At the PW91 level, the (001) monoclinic Ni2Cu3 surface [C2/m] (film 15.9 angstroms in thickness) shows an average DOS within approximately ±0.2 eV of the Fermi level of 0.879 states/eV per atom, a spin polarization around the Fermi energy of -32.45 % and a highest spin moment of any atom of 0.324 Bohr magnetons.
At the rev-vdW-DF2 level, a sheet of Cr2Cl3Br3 [R3] (1 layer) shows a ΔEf of -1.09 eV/atom.
As measured, Ni (Fm-3m) has a saturation moment per atom of 0.616 μB (near 0 K). At the WC level, Ni shows a magnetic moment per atom of 0.66 Bohr magnetons per atom.
According to PBEsol, cubic ZrSn3C4 [P-43m] has a volume of 16.0 Å³/atom.
At the PBE level, the (010) surface of FeSb2 [Pnnm] (6.5 Å film) shows a magnetic moment per atom of 0.48 Bohr magnetons per atom.
According to MACE-MPA-0 (machine-learned potential), orthorhombic Pb3HgSeTe3 [Amm2] has a ΔEf of -0.36 eV/atom.
According to r2SCAN+rVV10, a neutral Te vacancy (next to 3 Sb) in ScGe2SbTe5 [P3m1] (36-atom cell, from the pure elements) (remark: doubtful: it includes the strain energy of another functional's geometry) has a formation energy of 2.11 eV.
At the HSE06@PBE level, tetragonal GeO [P4/nmm] shows a theoretical band gap of 1.52 eV.